{"compound": "La4YAg5", "space_group": "P4/mmm, no. 123", "method": "r2SCAN meta-GGA", "hyperbolic window width [eV]": 0.00, "average interband ε₂ between 800 and 2500 nm": 25}